DFT results

| Formula | Symmetry | Functional | Bulk modulus K [GPa] | expt. |
|---|---|---|---|---|
| YGdGe2 | Amm2 | PET-OMat-S (machine-learned potential) | 68 | - |
| antifluorite K2Se | - | PET-OMat-S+D3(BJ) (machine-learned potential) | 20 | - |
| Ge2NPO | Cc | PBEsol | 48 | - |
| Al6Ga4InScN12 | P1 | MACE-MPA-0 (machine-learned potential) | 164 | - |
| cubic InN | - | PBE | 121 | InN (wurtzite, P63mc): bulk modulus 126 GPa |
| rock salt HfN | - | r2SCAN | 292 | bulk modulus 306 GPa (rock salt) |
| Sn3GeS4Se4 | P3m1 | PBE+D3(BJ) | 36 | - |
| InSc5N6 | C2/m | PBE | 191 | - |
| LuGe2NbO8 | I-4m2 | SevenNet-l3i5 (machine-learned potential) | 188 | - |
| CdP2 | I4_122 | PBEsol | 54 | - |
| Al5GaPSb2As3 | Pm | PET-OMat-S (machine-learned potential) | 60 | - |
| GaAl4ScN6 | Cm | PET-OMAD-S (machine-learned potential) | 237 | - |
| PdNi3 | P4/mmm | PET-OMat-S (machine-learned potential) | 186 | - |
| Al3NP2 | Pm | MACE-MPA-0 (machine-learned potential) | 105 | - |
| MoNb2N3 | Cmcm | LDA | 370 | - |
| Be3ZnSSe3 | R3m | PBE | 74 | - |
| NbTaLi2O6 | R3 | LDA | 134 | - |
| Zn4TeS2Se | Pm | Stillinger-Weber (force field) | 86 | - |
| ZnLi5 | P-62m | PET-MAD-S 1.6 (machine-learned potential) | 21 | - |
| GaAlAs2 | P4/mmm | PBE | 77 | - |
| GaInAl2P4 | Pm | PET-MAD-S 1.6 (machine-learned potential) | 76 | - |
| Pb4Cs4BrCl11 | Pm | PET-OMAD-S+D3(BJ) (machine-learned potential) | 21 | - |
| Al3Ga3P2As4 | Cm | PET-MAD-S 1.6 (machine-learned potential) | 70 | - |
| NiCoFe2 | I-4m2 | MEAM (force field) | 197 | - |